Computed values

compound & symmetry & case & functional & remark & result \\
\hline
β-Si3N4 & P63/m & C on Si's site next to O on N's site, charge +1, Cs symmetry, local vibrational mode: the 2nd highest of 3 & RPBE at r2SCAN's lattice & - & harmonic frequency 1213 cm⁻¹ \\
gas-phase reaction Ta(vinyl)F4 → TaF4 + vinyl & - & - & r2SCAN-D4//PBE0-D3(BJ) & not checked against measurements & reaction enthalpy for bond cleavage at 298 K 311.8 kJ/mol \\
tetragonal Au2 In1 Y2 & P4/mbm, no. 127 & relaxed using the r2SCAN functional & r2SCAN with spin–orbit coupling + Boltzmann transport with a constant mean free path & the same calculation in r2SCAN missed its lab check; the mean Hall coefficient's sign depends on the scattering that is assumed; so anisotropic that a polycrystal's value can lie far from the mean & 295 K Hall concentration (unsigned, from the mean Hall coefficient) 3.87 ×10²² cm⁻³; Hall mobility at 295 K divided by the mean free path in nm 0.886 cm² V⁻¹ s⁻¹ \\
α-Al$_{2}$O$_{3}$ & - & Al-site As, charge -3, spin 1/2, about C1 symmetry, nucleus: As with 2 O at 1.99 to 2.01 Å, part of the defect and with the most spin & DD-PBE0 on HSE06 geometries & this charge is never the stable one & local spin population from Voronoi analysis 0.536 electrons \\
reaction RuO(Cp)* → Ru(Cp)* + O* on Ru(0001) & - & - & optB88-vdW//rev-vdW-DF2 & this method puts whole depositions too far uphill & ΔE$_{rxn}$ (species adsorbed separately) -0.67 eV \\
orthorhombic As2 Ni1 & Pbca, no. 61 & structure optimized with r2SCAN, axes chosen so that c > b > a & LAK + Boltzmann transport with a constant mean free path & not checked against measurements & transverse orbital magnetoresistance Δρ/ρ at Bλ = 100 T nm (averaged over three axes) 3.5 %; transverse orbital magnetoresistance Δρ/ρ at Bλ = 1000 T nm (averaged over three axes) 110 %; longitudinal orbital MR (three-axis average, field × mean free path = 100 T nm) 0.85 %; longitudinal orbital MR (three-axis average, field × mean free path = 1000 T nm) 12 % \\
solid Zn(C8H14NO)2 (C8H14NO has SMILES CCCN=C(C)C=C(C)[O-]) & - & crystallizing as discrete molecules in C2, with Z = 2 for the primitive cell & r2SCAN+rVV10//rev-vdW-DF2 & the same calculation in rev-vdW-DF2 missed its lab check on differences between like compounds & E$_{sub}$ (no ZPE or thermal corrections) 150.8 kJ/mol; Δ$_{sub}$H at 298 K (approximated by static Δ$_{sub}$E − 2RT) 145.8 kJ/mol \\
the gas-phase reaction IrCl(cod) → IrCl + cod & - & cod: 1,5-cyclooctadiene & ωB97M-V//PBE0-D3(BJ) & not checked against measurements; unsure, as CCSD(T) disagrees; spin-orbit coupling is treated only roughly & reaction enthalpy for bond cleavage at 298 K 396.5 kJ/mol; Gibbs free energy of reaction at 298 K and 1 bar 340 kJ/mol; Gibbs free energy of reaction at 500 K and 1 bar 300 kJ/mol; Gibbs free energy of reaction at 700 K and 1 bar 262 kJ/mol \\
amorphous SiO$_{2}$ surface with an OH density of 4.1 nm⁻² & - & reaction [C5H9O2]* + Ru(tmm)(CO)3 → [C5H9O2]Ru(tmm)(CO)2* + CO (Ru(tmm)(CO)3 = tricarbonyl(trimethylenemethane)ruthenium) at a full inhibitor layer of pivalic acid (bound by tBuCOOH + OH* → C5H9O2* + H2O; 2.8 per nm²), less one molecule per cell,, 1.45 nm² supercell, gas pressure 10 Pa & transition-state theory on ωB97M-V//r2SCAN+rVV10 & not checked against measurements; an unconfirmed saddle; one patch of a glass that a learned potential made; the slab has a lower form; with estimated vibrations & log10 of net reaction events per site per second at 150 °C, disregarding competing reactions -11.8; log10 of net reaction events per site per second at 250 °C, disregarding competing reactions -9.7; log10 of net reaction events per site per second at 350 °C, disregarding competing reactions -8.3 \\
amorphous In-Ga-Zn oxide (In:Ga:Zn = 1:1:2) & - & O atom (of those within 4 Å) whose 1s level changes most at an O vacancy (charge +2) & r2SCAN with half a core hole & such values missed their lab check; a learned potential made the glass; some sites aren't minima in HSE06; most sites include a lasting rearrangement of the glass & O K-edge XAS leading-edge position at a cross section of 0.25 Mb, averaged across 16 absorbing sites, with 1 eV broadening and energies calibrated to the measured ZnO peak 531.67 eV; minimum O K-edge absorption onset over 16 sites (cross-section threshold 0.25 Mb, 1 eV broadening, calibrated to the measured ZnO peak) 530.66 eV; O K-edge XAS leading-edge position at a cross section of 0.25 Mb, maximum over 16 absorbing sites, with 1 eV broadening and energies calibrated to the measured ZnO peak 532.64 eV; O K-edge onset std. dev. (1σ, 16 sites) 0.55 eV; 16-site mean of the normalised first moment M$_{1}$/M$_{0}$ of the O K-edge XAS (528–548 eV integration window, 1 eV broadening, calibrated against the measured ZnO peak) 538.67 eV; min E$_{centroid}$ across 16 sites for O K-edge XAS (528–548 eV, 1 eV broadening, calibrated on the measured ZnO peak) 538.18 eV \\
gas-phase dissociative ionization e⁻ + ZnMe(OEt) → ZnMe⁺ + OEt + 2 e⁻ & - & - & B2GP-PLYP-D3(BJ)//ωB97X-D3(BJ) & not checked against measurements; a structure keeps a stray imaginary mode & thermodynamic energy threshold E$_{thr}$ at 0 K 10.97 eV \\
diamond cubic Si & Fd-3m & N on Si's site next to Se on Si's site, charge +1, atom: Si with 1 N at 1.83 Å and 3 Si at 2.35 to 2.43 Å, 1.8 Å from the defect & r2SCAN ΔSCF & such values missed their lab check; one k-point can split like atoms by about 0.3 eV; the frozen core may make Si's shifts 10 to 20% too large & Si 2p XPS chemical shift relative to the defect-free host 1.17 eV; Si 2p initial-state CLS vs. defect-free bulk 1.07 eV; final-state contribution to the Si 2p core-level shift relative to the perfect crystal 0.10 eV \\
a-Al$_{2}$O$_{3}$/a-InGa$_{3}$Zn$_{2}$O$_{8}$ stack & - & Ga atom (bonded to 1 H at 1.65 Å and 3 O at 1.79 to 1.89 Å; bonded to the added H; 0.6 Å into the amorphous InGa3Zn2O8 from the interface) at an O vacancy with added 2 H (charge +2; 0.9 Å into the amorphous InGa3Zn2O8 from the interface) in a stack & HSE06 ΔSCF & atoms' shifts narrowly missed their lab check; one small model of the interface; includes a wider rearrangement of the stack & ΔBE (Ga 2p, same atom, with defect minus without) 0.59 eV \\
Sn-substitutional Al in freestanding ML 1T-SnS$_{2}$ & - & - & dielectric-dependent range-separated hybrid r2SCAN & one charge is never the lowest in HSE06 (negative U); such values missed their lab check & charge-state transition level (+1/0) referenced to the VBM 1.71 eV; charge-state transition level (+1/0) under the CBM 1.88 eV; absolute (+1/0) transition level (vacuum level = 0) -6.32 eV; charge-state transition level (0/−1) referenced to the VBM 1.28 eV; charge-state transition level (0/−1) under the CBM 2.31 eV; absolute (0/-1) transition level (vacuum level = 0) -6.75 eV \\
ReO$_{2}$H + O⁺ + 2e⁻ channel in the electron ionization of gas-phase ReO$_{3}$H & - & - & ωB97M-V//ωB97X-D3(BJ) & not checked against measurements; a ground state's spin is unsure & thermodynamic energy threshold E$_{thr}$ at 0 K 20.27 eV \\
Rh adatom on Ir(100) & - & - & r2SCAN+rVV10 & this method missed its lab check on barriers & lowest hopping diffusion barrier 1.060 eV; barrier for replacement of a surface-layer atom by the adatom (exchange process) 1.073 eV \\
gaseous Cr(PF3)3 & - & name: tris(trifluorophosphine)chromium & B2GP-PLYP-D3(BJ)//ωB97X-D3(BJ) & a ground state's spin is unsure & ΔE(quintet → singlet) excluding zero-point energy -0.83 eV \\
near-interface Si dangling bond with three C back-bonds at Al$_{2}$O$_{3}$/4H-SiC(0001) & - & 0.9 Å into the 4H-SiC from interface 1, the Si face, (0001), of 4H-SiC against Al2O3, total charge +1, reaction: Si-H + H on an anion → bare Si + H2 & r²SCAN & one path at one site in one model; the end was held apart, and is no minimum; the H2 is bound to the site; a doubtful saddle; no saddle lies above both ends; the same calculation in HSE06 missed its lab check & reverse barrier 0.00 eV \\
bare W(110) & - & full inhibitor layer of diethyl disulfide (bound by Et2S2 → 2 C2H5S*), 1.48 nm² cell, 2.7 molecules per nm² & rev-vdW-DF2//r2SCAN+rVV10 & r2SCAN+rVV10 missed its lab check on layers' densities and losses & layer-averaged reaction energy per molecule -4.66 eV; reaction energy of re-inserting the least stable molecule into the layer -4.05 eV \\
gaseous InCl2(NHiPr) & - & - & PBE0-D3(BJ) & - & central-atom-to-ligand In-Cl distance 2.313 angstrom; central-atom-to-ligand In-N distance 2.005 angstrom; IAO atomic charge at the In center 1.01 e; net atomic charge of the central indium atom by Bader partitioning 1.60 e \\
perovskite SrTiO3 with 1 In for Ti and 1 interstitial H in 8 formula units & - & lowest arrangement found, stress-free, space group P1, pseudocubic axes a ≤ b ≤ c, single domain at 0 K and fixed strain & PBEsol & the same calculation in r2SCAN+rVV10 missed its lab check; the cell is polar, so this may be a frozen ferroelectric's response; omits the quantum motion that keeps real SrTiO3 non-polar & b-axis large-signal dielectric constant κ for a ±1 MV/cm field swing 109; induced polarization along b at 1 MV/cm (stiffer sense) 8.78 μC/cm2; dielectric energy density at 1 MV/cm applied in the less easily polarised sense of the b axis 3.60 J/cm³; induced polarization along b at 1 MV/cm for the field polarity with the larger response 10.35 μC/cm2; volumetric capacitive energy density at 1 MV cm⁻¹ along b, for the field sign giving the larger induced polarization 4.17 J/cm³ \\
CH$_{3}$NH* → CH$_{3}$* + NH* on Mo(110) & - & - & harmonic transition-state theory on rev-vdW-DF2 & this method missed its lab check on barriers & log10 k$_{f}$(200 °C) in s⁻¹ 1.1; log10 k$_{f}$(300 °C) in s⁻¹ 3.2; log10 k$_{f}$(400 °C) in s⁻¹ 4.7; log10 of the reverse rate constant in s⁻¹ at 300 °C, per site at unit coverages -9.3 \\
reaction CH$_{3}$C(O)OOH + SiH(NH$_{2}$)$_{3}$ → CH$_{3}$COOH + Si(OH)(NH$_{2}$)$_{3}$ in aqueous solution & - & solutes in molecular (undissociated) form, 1 M in pure water, implicit solvation only & LC-ωPBE-D3(BJ)/SMD//B3LYP-D4 & checked against only a few measurements & ΔG of reaction (25 °C) -452.2 kJ/mol \\
P21/c ZrO$_{2}$ with 12.5% of the cations replaced by Al and 12.5% by Nb & - & unstressed, disorder represented by a single Zr$_{24}$Al$_{4}$Nb$_{4}$O$_{64}$ quasirandom cell & r2SCAN+rVV10 & - & theoretical density 5.645 g cm⁻³; effective frequency of the polar phonons 341 cm⁻¹ \\